First-principles data

Task: estimate the GLLB-SC result for trigonal GeSi7C8 (P3m1) (+1.5% uniaxial strain along [0001]).
Answer: mean electron mass 0.37 electron masses

Task: estimate the SevenNet-l3i5+D3(BJ) (machine-learned potential) result for hexagonal indium gallium selenide (InGaSe2) (P6_3mc).
Answer: bulk modulus 31 GPa

Task: estimate the PET-MAD-S 1.6 (machine-learned potential) result for Cu3PBi (P-6m2).
Answer: lowest optical phonon at the zone centre (negative if imaginary) -48.53 cm⁻¹

Task: estimate the PBEsol result for orthorhombic calcium strontium tin oxide (CaSrSn2O6) (Amm2).
Answer: calculated band gap 1.4 eV